First-principles data

According to DD-PBE0 on HSE06 geometries, S on C's site next to a vacancy of Si in 4H-SiC (P63mc) (4H polytype, charge 0, spin 1, on the hexagonal site of C and the hexagonal site of Si, about Cs symmetry, nucleus: C with 3 Si at 1.82 Å, 3.33 Å from the atom with the most spin) has a carbon-13 contact hyperfine coupling of 48.8 MHz, a ¹³C anisotropic hyperfine parameter b (A∥ = a + 2b) of 19.5 MHz and a net spin within the atom's Voronoi cell of 0.441 electrons.
At the rev-vdW-DF2 level, the band of the rock of CH3 bonded to Si (the highest in wavenumber of 3 such; one mode per cell) at the reacting site after the step O-H* + HfCl4 → O-HfCl3* + HCl on α-cristobalite SiO<sub>2</sub>(101) surface with 2.4 trimethylsiloxy and 2.4 OH groups per nm² (1.6 nm² cell) (remark: not checked against measurements; one of several forms of this termination; the product may have lower forms) shows an infrared intensity I<sub>⊥</sub> (per cell, field perpendicular to the surface plane) of 11 km/mol.
According to HSE06, the (Ge<sub>In</sub>–Zn<sub>In</sub>) defect complex in bixbyite diindium trioxide (charge +1, spin 1/2, on the In site with 6 O at a mean 2.18 Å and the In site with 6 O at a mean 2.19 Å, about C1 symmetry, nucleus: In with 6 O at 2.11 to 2.27 Å, 2.27 Å from the atom with the most spin) (remark: a lower, rearranged state exists; the isotropic part lacks core polarization) has a smallest-magnitude principal value of the ¹¹⁵In hyperfine tensor of -82.1 MHz, a ¹¹⁵In A-tensor principal component (middle in magnitude) of -83.6 MHz and a ¹¹⁵In hyperfine A-tensor eigenvalue with the largest absolute value of -87.3 MHz.
At the r2SCAN level, the substitutional Rh-F pair (both on Cu sites) in copper (#225) (108-site supercell, 2.97 Å apart, on lattice sites 2.53 Å apart, sharing no host neighbours) (remark: this method missed its lab check on indium's pairs in Cu and Ag) shows an E<sub>b</sub> (positive if bound) of -0.105 eV.
At the r2SCAN ΔSCF on r2SCAN+rVV10 geometries level, an O atom (bonded to Ru, and to Al of the surface) of intact adsorbed RuO4 on amorphous Al<sub>2</sub>O<sub>3</sub> surface with F at an areal density of 7.2 atoms/nm² (coverage 0.90 per nm²) (remark: not checked against measurements; one small patch, and a learned potential made the glass; the surface is metastable, as it has a lower form; less sure, as electrons probably drifted into a level that the hole pulls down) shows an O 1s core-electron binding energy shift (ΔCEBE) relative to O bound to Ru in an isolated RuO<sub>4</sub> molecule of -0.24 eV and a screening contribution to the O 1s binding energy shift with respect to O bound to Ru in gaseous RuO<sub>4</sub> of -1.43 eV.
At the r2SCAN on r2SCAN+rVV10 geometries level, a T-phase (P42/nmc) HfO<sub>2</sub> (112) film with 8 layers of metal ions and vacuum on both sides (indexed on a 3.6 × 3.6 × 5.2 Å cell, with 1 × (O replaced by 2 F) on each face per 36 Å² cell) (remark: not checked against measurements; the bare film is only metastable; it may have no barrier to the lower form; only metastable) shows a reaction energy relative to the bare film per O replaced by 2 F, consuming HF and releasing H<sub>2</sub>O (negative if favorable) of -3.519 eV.
At the r2SCAN level, the recoil ejection of GaCl from the surface of initially clean GaAs(110) with 1.5 Cl atoms added per nm² (kick along the outward normal to the group GaCl as a whole, which has 3 Ga-As bonds to the surface and whose Ga lies 1.79 Å below the highest atom, 1.35 nm² cell at 0 K) (remark: not checked against measurements) shows an energy required to fully detach neutral GaCl without re-optimisation of either fragment of 3.57 eV.
At the r2SCAN level, an O atom (bonded to 1 In, 1 Ga and 2 Zn; 3.80 Å from the defect) at interstitial H (charge +1; as a hydroxyl; nearest metals Zn at 2.5 Å, Zn at 2.5 Å, Ga at 2.5 Å, In at 2.7 Å and In at 3.2 Å) in amorphous indium gallium zinc oxide with an atomic ratio of In:Ga:Zn = 2:1:2 (remark: such values missed their lab check; a learned potential made the glass) shows a ¹⁷O quadrupolar coupling constant C_Q of -2.86 MHz and an asymmetry parameter η of the electric field gradient tensor of 0.15.
According to binary-encounter-Bethe (BEB) theory on G0W0 levels//ωB97X-D3(BJ), gaseous IrCp(CO)(thf) (name: carbonyl(cyclopentadienyl)(tetrahydrofuran)iridium) (remark: not checked against measurements) has an electron-impact TICS at 50 eV of 35.5 Å², an electron-impact TICS at 70 eV of 37.2 Å², an electron-impact TICS at 100 eV of 36.2 Å², an electron-impact TICS at 200 eV of 28.8 Å², an electron-impact TICS at 500 eV of 17.0 Å² and an electron-impact TICS at 1000 eV of 10.3 Å².
According to HSE06, an Au<sub>Ga</sub> center in wurtzite gallium mononitride (#186) (charge -1, spin 1/2, about C3v symmetry, nucleus: N with 4 Ga at 1.96 Å, 3.2 Å from the atom with the most spin) has a smallest-magnitude principal value of the ¹⁴N hyperfine tensor of 7.71 MHz, a principal component of A(¹⁴N) with the second-largest magnitude of 7.71 MHz, a largest-magnitude principal component of the nitrogen-14 hyperfine interaction of 10.0 MHz and a core contribution to A<sub>iso</sub>(¹⁴N) of -0.53 MHz.
At the PBEsol level, C diffusion along the (10-13)[1-210] symmetric tilt grain boundary in hcp Ru (remark: the same calculation in r2SCAN missed its lab check) shows a C interstitial migration barrier along [1-210] of 1.82 eV and a C interstitial migration barrier along [30-3-2] of 2.79 eV.
At the PBEsol on rescaled r2SCAN geometries level, decohesion at a (111) layer of iron atoms substituting for cobalt in cobalt disilicide (#225) (fluorite-type structure, 2.05 Fe per nm² or 1 per 4 primitive cells of the plane, neutral cell, cut between atomic planes 1.53 Å apart, with Si outermost on both sides) (remark: not checked against measurements; may be of another magnetic state) shows a change in relaxed ideal work of fracture per Fe atom (energy at the new surface minus that in the bulk, negative if embrittling) of 0.01 eV, a relaxed (W<sub>sep</sub> − W<sub>sep</sub>,pure)/W<sub>sep</sub>,pure of 0.1 % and a relaxed work of separation W<sub>sep</sub> (both surfaces combined) of 3.42 J/m^2.
According to r2SCAN-D4/SMD//B3LYP-D4, the aqueous cleavage of the Si-O bond of Si(OSiH3)2(O⁻)-OSiH3 (a cluster model of SiO2 in an alkali) by HF (3 further explicit waters, etchant at 1 mol/L, associative path) (remark: this method missed its lab check; the change with temperature is unreliable) has a log10 of the pseudo-first-order Eyring rate constant per bond in s⁻¹ at 80 °C and 1 mol/L etchant of 5.5.
According to LAK on r2SCAN geometries, N-doped Si<sub>3</sub>Ge (P-4m2, 0.694% of Si sites substituted, 2.5×10²⁰ cm⁻³) (ordered alloy, periodic array of neutral dopants, site beside 4 Si, at the undoped r2SCAN lattice, site symmetry m, no spin-orbit coupling) (remark: not checked against measurements) has a ΔE on doping, lowest split VBM level (majority spin) of -0.025 eV, a share of the majority-spin VBM spectral weight carried by the lowest split level of 60 %, a doping-induced energy shift of the second-lowest VBM sublevel, majority spin of 0.048 eV and a spectral weight of the second-lowest-energy component of the split valence band maximum in the majority-spin channel of 34 %.
At the harmonic transition-state theory on r2SCAN+rVV10//rev-vdW-DF2 level, the reaction AlHCl2* → AlHCl* + Cl* on Al/Ru-terminated RuAl(110) (remark: the same calculation in rev-vdW-DF2 missed its lab check on barriers; the slab's lower magnetic state isn't used) shows a log10 of the forward rate constant in s⁻¹ at 200 °C of 11.2, a log10 of the forward rate constant in s⁻¹ at 300 °C of 11.5, a log10 of the forward rate constant in s⁻¹ at 400 °C of 11.7, a log10 k<sub>b</sub> (s⁻¹ per site, unit coverages) at 300 °C of 9.7 and a reactive sticking coefficient at 300 °C (log10) of 0.0.
At the r2SCAN ΔSCF on r2SCAN+rVV10 geometries level, an O atom (in a molecule with no bond to the surface; bonded to S; accepting an H bond from O; one of 2 alike) of intact adsorbed MeSO3H on Si(100)-(2×1), with one OH and one H on each dimer, and every OH on the same side of the row (coverage 0.85 per nm²) (remark: its lab check passed, but had no case like this; the surface is metastable, as it has a lower form; at best metastable, as a reacted form is lower) shows a BE(O 1s) relative to E<sub>vac</sub> of the surface prior to adsorption (single-line experimental calibration) of 537.19 eV.
At the HSE06 level, N_O defect near the interface between amorphous HfO<sub>2</sub> and the amorphous InGa<sub>3</sub>Zn<sub>2</sub>O<sub>8</sub> beneath it (1.5 Å into the amorphous InGa3Zn2O8 from interface 1, at a site bonded to 2 Ga + 1 Hf) (remark: one site in one model; a metastable level; the glass itself may hold the carrier; includes a wider rearrangement of the stack; not converged with the cell's size; its depth differs with its charge; this method missed its lab check) shows a +4/+1 CTL referenced to the VBM of amorphous InGa<sub>3</sub>Zn<sub>2</sub>O<sub>8</sub> of 2.59 eV.
According to PBEsol, P grain-boundary diffusion in fcc Ir along the Σ5 (310)[001] symmetric tilt boundary (remark: the same calculation in r2SCAN missed its lab check) has a ΔE<sub>sub</sub> of P relative to the most stable P state there of 0.75 eV and an energy of the P interstitial/interstitialcy relative to the lowest-energy P configuration there of 0.00 eV.
According to r2SCAN, the nonpolar orthorhombic Pbcn polymorph of HfO<sub>2</sub> in which La occupies 3.12% and Y occupies 3.12% of the metal sites while vacancies on 1.56% of the O sites maintain electroneutrality (stress-free, one quasi-random Hf30LaYO63 cell) (remark: not checked against measurements) has a shortest lattice parameter of the pseudocubic cell of 4.944 Å, an intermediate axis length of the pseudocubic unit cell of 5.240 Å and a long-axis lattice parameter of the pseudocubic cell of 5.721 Å.
At the RPBE level, an As dangling-bond centre with one As, one Ga and one In neighbour near the interface of Al<sub>2</sub>O<sub>3</sub> and As-terminated In<sub>0.5</sub>Ga<sub>0.5</sub>As(001) (1.4 Å into the In0.5Ga0.5As from interface 2, the lower As-terminated (001) face of In0.5Ga0.5As against Al2O3, total charge 0, reaction: As• + HCl → As-Cl + H) (remark: one path at one site in one model; not checked against measurements) shows an energy of the separated products relative to the separated reactants of 2.49 eV.
According to r2SCAN, interstitial B in ZrSiO4 (I41/amd) (remark: the spin is unsure; a lower state may be missing) has an unpaired-electron count n<sub>unp</sub> at a net charge of +3 of 0.0, an unpaired-electron count n<sub>unp</sub> at a net charge of +1 of 0.0, an unpaired-electron count n<sub>unp</sub> at a net charge of -1 of 0.0, an unpaired-electron count n<sub>unp</sub> at a net charge of -2 of 1, an unpaired-electron count n<sub>unp</sub> at a net charge of -3 of 0.0 and a μ_B in the PAW sphere at defect charge state q = -2 of 0.24 Bohr magnetons.
At the r2SCAN on HSE06 geometries level, the (Nb<sub>Sn</sub>–V<sub>Sn</sub>) defect complex in cassiterite (tin(IV) oxide) (charge -2, spin 1/2, about C1 symmetry, nucleus: O with 3 Sn at 2.07 to 2.08 Å, 2.62 Å from the atom with the most spin) (remark: in a test radical the isotropic part was over 25% off the all-electron value) shows an isotropic hyperfine interaction with the oxygen-17 nucleus of -16.5 MHz and an anisotropic ¹⁷O hyperfine coupling constant b (A∥ = a + 2b) of -15.5 MHz.
According to r2SCAN+rVV10, ethyl alcohol adsorbed on bare TiC(100) (coverage 0.82 per nm², intact) has a deformation energy of the surface of 0.07 eV, a distortion energy of the adsorbate, E<sub>dist</sub>,ads of 0.02 eV, an interaction term of the adsorption energy, with adsorbate and surface in their deformed geometries of -0.96 eV and a nonlocal dispersion contribution to the adsorption energy of -0.23 eV.
According to r2SCAN ΔSCF, an added F atom (bonded to 1 Al at 1.95 Å and 2 Hf at 2.28 to 2.30 Å; 1.8 Å into the amorphous HfO2 from the electrode's outer plane) at F on O's site (1.8 Å into the amorphous HfO2 from the electrode's outer plane) in a stack of amorphous HfO2 between Ti3AlC(001) electrodes (remark: atoms' shifts narrowly missed their lab check; one small model of the interface; the stack's own moments are left out; the oxide's binding energies are probably too high) has a F 1s CEBE (zero at E<sub>F</sub>, scale calibrated to one measured line) of 686.70 eV.
At the r2SCAN+rVV10 level, the band of the symmetric N-H stretch of weakly hydrogen-bonded NH2 bonded to Si (one mode per cell) at the reacting site after the step N-H* + Si(nPr)(OMe)3 → N-Si(nPr)(OMe)2* + MeOH on β-Si3N4(0001) with 6.0 NH2 and 6.0 NH per nm² (1.5 nm² cell) (remark: such values missed their lab check in r2SCAN+rVV10; the product may have lower forms) shows a wave number (harmonic) of 3484 cm⁻¹ and a harmonic freq. (deuterated, H → D) of 2518 cm⁻¹.
According to LAK on r2SCAN geometries, an In atom (bonded to 5 O; 3.60 Å from the defect) at an O vacancy holding two H (charge +2; as one H on metal and a hydroxyl; the missing O was bonded to 1 In and 2 Ga; nearest metals Ga at 1.9 Å, Ga at 2.2 Å, In at 2.8 Å, In at 3.4 Å and In at 3.5 Å) in amorphous In-Ga-Zn oxide (In:Ga:Zn = 3:1:1) (remark: such values missed their lab check, which had only other elements; a learned potential made the glass) has a ¹¹⁵In quadrupolar coupling constant C_Q of 57 MHz.
According to optB88-vdW//rev-vdW-DF2, the reaction Al(N(CH3)2)3Cl* → Al(N(CH3)2)2Cl* + N(CH3)2* on Al-terminated NiAl(100) (remark: the same calculation in rev-vdW-DF2 missed its lab check) has an E<sub>TS</sub> − E<sub>IS</sub>, with the adsorbed reactant as initial state of 0.73 eV.
According to r2SCAN, a Zn atom (bonded to 6 O; 3.52 Å from the defect) at an O vacancy holding two H (charge 0; as two H on metals; the missing O was bonded to 1 In and 2 Zn; nearest metals Zn at 2.0 Å, In at 2.0 Å, Zn at 2.3 Å, In at 3.2 Å and Ga at 3.5 Å) in amorphous In-Ga-Zn oxide (In:Ga:Zn = 3:1:2) (remark: not checked against measurements; a learned potential made the glass; with the core hole its sign may differ) has an initial-state Zn 1s core-level shift (CLS) from the mean Zn binding energy in the defect-free film of -0.23 eV and an initial-state chemical shift of the Zn 1s XPS binding energy from the same atom's defect-free value of 0.10 eV.
At the rev-vdW-DF2 level, the reaction NiCl<sub>2</sub>* + H* → NiCl* + HCl* on Ni/Si-terminated NiSi(010) (axes b < a < c) (remark: this method missed its lab check; the surface itself rearranges) shows an activation energy relative to the separately adsorbed reactants of 1.25 eV.
According to LAK on r2SCAN geometries, an In atom (bonded to 6 O; 3.86 Å from the defect) at an O vacancy holding one H (charge -1; as H on metal; the missing O was bonded to 3 In; nearest metals In at 1.8 Å, In at 2.1 Å, In at 2.4 Å, In at 3.4 Å and In at 3.6 Å) in amorphous oxide of In and Zn in the atomic ratio 5:1 (remark: such values missed their lab check, which had only other elements; a learned potential made the glass; it may ionize in a larger cell; metals trap two of the electrons, and in HSE06 such forms are almost never as stable as charge +1) has a ¹¹⁵In quadrupolar coupling constant C_Q of 235 MHz.
At the r2SCAN+rVV10 level, the reaction Ge-Ge + NH3 → Ge-NH2 + H-Ge of one molecule with one Ge-Ge bond in a-GeSe (at one 2.5 Å bond picked for a low transition state and for a low product, with the attacked Ge bonded to 3 Se and 1 Ge, and the leaving Ge to 4 Ge at angles of 82°, 107° and 112° to the bond) (remark: a learned potential made the glass) shows a zero-point energy correction to the pre-reaction complex energy (relative to the free gas and the empty glass) of 0.11 eV, a zero-point energy correction to the transition-state energy relative to the free gas and the empty glass of -0.08 eV and a zero-point contribution to the energy of reaction (referenced to the isolated molecule and pristine glass) of -0.03 eV.
According to r2SCAN on HSE06 geometries, a Sc<sub>Zr</sub> center in baddeleyite (zirconium(IV) oxide) (charge +1, spin 1, about C1 symmetry, nucleus: O with 2 Zr at 2.04 to 2.08 Å and 1 Sc at 2.17 Å, 2.57 Å from the atom with the most spin) (remark: a lower, rearranged state exists; in a test radical the isotropic part was over 25% off the all-electron value) has an isotropic hyperfine interaction with the oxygen-17 nucleus of -10.6 MHz and an anisotropic ¹⁷O hyperfine coupling constant b (A∥ = a + 2b) of -9.64 MHz.